Simulation summary

When the reaction tBuCOOH → C5H9O2* + H* (by C-H scission; tBuCOOH = pivalic acid) on bare Cu(111) (0.88 nm² cell) is calculated with r2SCAN+rVV10 (remark: not checked against measurements), the reaction energy from the separated reactants to the adsorbed products, with the surface annealed is -0.01 eV.
When the reaction RuO(Me-amd)* → RuO* + Me-amd* on Ru(0001) (Me-amd: N,N'-dimethylacetamidinate) is calculated with RPBE//rev-vdW-DF2 (remark: this method puts whole depositions too far uphill), the ΔEr (each adsorbed species calculated separately) is -0.38 eV.
We ran RPBE//rev-vdW-DF2 on the H2O* + I* → HI* + OH* step on the (111) surface of Ir (remark: not checked against measurements) and found that its ΔEr (each adsorbed species calculated separately) is 2.00 eV.
We ran r2SCAN+rVV10 on the etch step (*Si)2SiF2 + F2(g) → (*Si)SiF3 + *SiF (F2 breaking the Si-Si back bond; once the site has reacted with 1 F2) on Si(111) covered by 1 ML F (one per top Si atom) (1.15 nm² cell) (remark: not checked against measurements; a ligand bridges two atoms, which the equation doesn't show; an adsorbed atom starts beneath the surface; other bonds change too) and found that its reaction energy from the separated reactants to the product is -6.37 eV.
When the reaction Pt(cyclo[C(CH2)CHCHCHCH])* → Pt* + cyclo[C(CH2)CHCHCHCH]* on Si-terminated PtSi(011) (axes b < a < c) is calculated with optB88-vdW//rev-vdW-DF2 (remark: this method puts whole depositions too far uphill), the ΔEr (each adsorbed species calculated separately) is 0.44 eV.
We ran rev-vdW-DF2 on Al(N(CH3)2)Br* and Br* formation from Al(N(CH3)2)Br2* on the Al3Sc(111) surface terminated by aluminum and scandium (remark: this method puts whole depositions too far uphill) and found that its ΔEr (each adsorbed species calculated separately) is -0.19 eV.
We ran r2SCAN+rVV10//rev-vdW-DF2 on the reaction Ta(CH3)2(NH3)Cl2* → Ta(CH3)(NH3)Cl2* + CH3* on N-terminated ε-TaN(10-11) (remark: this method puts whole depositions too far uphill) and found that its ΔEr (each adsorbed species calculated separately) is -0.72 eV.
When *CHCHCHCH(C)O → *CHCCHCH(C)O + *H over Mo(111) is calculated with RPBE//rev-vdW-DF2 (remark: not checked against measurements), the ΔEr (each adsorbed species calculated separately) is 0.10 eV.
We ran HSE06-D3(BJ)//r2SCAN+rVV10 on the reaction O-H* + Mo(PhEt)2 → O-Mo(PhEt)(PhEt·H)* (Mo(PhEt)2 = bis(ethylbenzene)molybdenum) at a full inhibitor layer of acetylacetone (enol) (bound by Hacac + OH* → C5H7O2* + H2O; 3.6 per nm²) on a-Al2O3 with a surface OH coverage of 7.2 per nm² (1.11 nm² cell) (remark: not checked against measurements; one patch of a glass that a learned potential made; the slab has a lower form) and found that its reaction energy with the products still adsorbed, referenced to the separated reactants is 2.85 eV.
We ran optB88-vdW//rev-vdW-DF2 on the reaction SiCl3I* → SiCl3* + I* on Si-terminated C49-TiSi2(021) (axes a < c < b) (remark: not checked against measurements) and found that its ΔEr (each adsorbed species calculated separately) is -1.40 eV.
We ran optB88-vdW//rev-vdW-DF2 on the reaction Ti(N(CH3)2)2(Cp)* → Ti(N(CH3)2)(Cp)* + N(CH3)2* on Al-terminated Al3Ti(110) (remark: this method puts whole depositions too far uphill) and found that its ΔEr (each adsorbed species calculated separately) is -0.42 eV.
We ran rev-vdW-DF2 on the reaction MoCp2* + H* → Mo(Cp)* + CpH* on Si-terminated Mo3Si(110) (remark: this method puts whole depositions too far uphill) and found that its ΔEr (each adsorbed species calculated separately) is -1.48 eV.
We ran r2SCAN+rVV10//rev-vdW-DF2 on CH2OH* → HCHO* + H* on the Si-terminated Mo5Si3(110) surface (remark: not checked against measurements) and found that its ΔEr (each adsorbed species calculated separately) is -1.08 eV.
When the elementary step SiFI* + * → SiF* + I* on tetragonal WSi2(112) with Si termination is calculated with optB88-vdW//rev-vdW-DF2 (remark: not checked against measurements; the surface itself rearranges), the ΔEr (each adsorbed species calculated separately) is -0.12 eV.
We ran RPBE//r2SCAN+rVV10 on the reaction C6H6 → C6H5* + H* (by C-H scission) on pristine W(110) (1.13 nm² cell) (remark: not checked against measurements) and found that its reaction energy with the products still adsorbed, referenced to the separated reactants is -1.00 eV.
We ran RPBE//r2SCAN+rVV10 on the etch step (*N)2SiF2 + NH3(g) → (*N)SiF2(NH2) + *NH (NH3 breaking the Si-N back bond; once the site has reacted with 1 HF; the site also has a dative bond to *NH2) on Si3N4(0001) (β phase) covered by NH2 at 6.0 per nm² and NH at 6.0 per nm² (1.50 nm² cell) (remark: not checked against measurements; other bonds change too) and found that its reaction energy from the separated reactants to the product is -0.28 eV and its energy change of reaction from isolated reactants to product, best site found is -0.36 eV.
When the ligand transfer O* + NbCl5 → O-NbCl4* + Cl*, which hands Cl to a top Zr atom (originally bonded to 6 O) on clean (-111) facet of m-ZrO2 (1.33 nm² cell) is calculated with ωB97M-V//r2SCAN+rVV10 (remark: not checked against measurements; the ligand ends on another atom), the energy change of reaction from isolated reactants to product, best site found is -4.29 eV.
When the reaction H2O* → OH* + H* on Al-terminated Al3Ta(110) is calculated with r2SCAN+rVV10//rev-vdW-DF2 (remark: not checked against measurements), the ΔEr (each adsorbed species calculated separately) is -0.84 eV.
When COOH* → CO* + OH* on Si-terminated NiSi2(111) is calculated with RPBE//rev-vdW-DF2 (remark: not checked against measurements), the ΔEr (each adsorbed species calculated separately) is -0.38 eV.
When the reaction Ti(N(CH3)2)2Cl2* + H* → Ti(N(CH3)2)2Cl* + HCl* on Al-terminated γ-TiAl(110) is calculated with RPBE//rev-vdW-DF2 (remark: this method puts whole depositions too far uphill), the ΔEr (each adsorbed species calculated separately) is 1.41 eV.
When the reaction Mo(N(CH3)2)(NH2)* → Mo(N(CH3)2)(NH)* + H* on Mo/N-terminated β-Mo2N(001) is calculated with RPBE//rev-vdW-DF2 (remark: this method puts whole depositions too far uphill), the ΔEr (each adsorbed species calculated separately) is 0.03 eV.
When the reaction Ga-O + HF → Ga-F + H-O of one molecule with one Ga-O bond in a-InGaZnO4 (lowest found in a search over such bonds) is calculated with r2SCAN+rVV10 (remark: this method missed its lab check on reaction energies; a learned potential made the glass; the search is unsure in glasses with a metal; the attacked bond doesn't fully break), the reaction energy relative to the gas-phase molecule and the pristine glass (negative = exothermic) is -1.50 eV.
When the surface reaction Ti(NH2)Cl_ads → Ti(NH2)_ads + Cl_ads on TiN(100), N/Ti termination is calculated with optB88-vdW//rev-vdW-DF2 (remark: this method puts whole depositions too far uphill), the ΔEr (each adsorbed species calculated separately) is 1.58 eV.
When the reaction BH2OCH(CH2N(CH3)2)(CH3)* → dmap* + BH2* on Ni(111) (dmap: 1-dimethylamino-2-propoxide) is calculated with rev-vdW-DF2 (remark: not checked against measurements), the ΔEr (each adsorbed species calculated separately) is 0.41 eV.
When the reaction HfCp2Me2 → C12H15Hf* + H* (by C-H scission; HfCp2Me2 = bis(cyclopentadienyl)dimethylhafnium) on pristine Pt(111) (1.07 nm² cell) is calculated with RPBE//r2SCAN+rVV10 (remark: not checked against measurements; its electronic state is in doubt), the reaction energy with the products still adsorbed, referenced to the separated reactants is 0.61 eV.
We ran rev-vdW-DF2//r2SCAN+rVV10 on the reaction N-H* + Si3H8 → N-SiH2(SiH3)* + SiH4 on amorphous Si2N2O (1.7 NH2/nm², 3.4 OH/nm², 3.4 NH/nm²) (1.18 nm² cell) (remark: not checked against measurements; its edge-sharing tetrahedra may be unusually reactive; one patch of a glass that a learned potential made; the slab has a lower form) and found that its reaction energy with the products still adsorbed, referenced to the separated reactants is -0.68 eV, its reaction energy to the fully separated products, referenced to the separated reactants is -0.42 eV and its ΔE_des (gaseous product) is 0.26 eV.
We ran r2SCAN+rVV10//rev-vdW-DF2 on the fragmentation of surface-bound SiF into adsorbed F and Si atoms on the Ni-terminated (100) facet of δ-Ni2Si (Miller indices for b < a < c) (remark: not checked against measurements; the surface itself rearranges) and found that its ΔEr (each adsorbed species calculated separately) is 0.49 eV.
When SiF(ads) → F(ads) + Si(ads) on CoSi(100) (Co/Si termination) is calculated with rev-vdW-DF2 (remark: not checked against measurements), the ΔEr (each adsorbed species calculated separately) is 0.09 eV.
We ran RPBE//rev-vdW-DF2 on the reaction SiHCH3* → SiCH3* + H* on Si-terminated TiSi(210) (axes b < c < a) (remark: not checked against measurements) and found that its ΔEr (each adsorbed species calculated separately) is 0.61 eV.
We ran HSE06-D3(BJ)//r2SCAN+rVV10 on the reaction O-H* + Mo(NtBu)2(NMe2)2 → O-Mo(NtBu)2(NMe2)* + HNMe2 (Mo(NtBu)2(NMe2)2 = bis(tert-butylimido)bis(dimethylamido)molybdenum) on a-Ta2O5 with a surface OH coverage of 4.7 per nm² (1.27 nm² cell) (remark: not checked against measurements; one patch of a glass that a learned potential made; the slab has a lower form) and found that its reaction energy with the products still adsorbed, referenced to the separated reactants is -2.51 eV, its reaction energy to the fully separated products, referenced to the separated reactants is -1.58 eV and its ΔE_des (gaseous product) is 0.93 eV.
We ran r2SCAN on r2SCAN+rVV10 geometries on the reaction Si-O + HF → Si-F + H-O of one molecule with one Si-O bond in amorphous Hf2Si2O5N2 (at one 1.62 Å bond picked for a low transition state, with the attacked Si bonded to 3 O and 1 N, and the leaving O to 2 Si at an angle of 132° to the bond) (remark: the same calculation in r2SCAN+rVV10 missed its lab check on reaction energies; a learned potential made the glass; other bonds change too; the search is unsure in glasses with a metal; the molecule splits at another bond first; the attacked bond doesn't fully break) and found that its reaction energy relative to the gas-phase molecule and the pristine glass (negative = exothermic) is -0.73 eV.
When splitting of chemisorbed or physisorbed Al(CH3)2Cl2 into Al(CH3)Cl2* + CH3* on aluminum-terminated θ-CuAl2(001) is calculated with rev-vdW-DF2 (remark: this method puts whole depositions too far uphill), the ΔEr (each adsorbed species calculated separately) is -0.17 eV.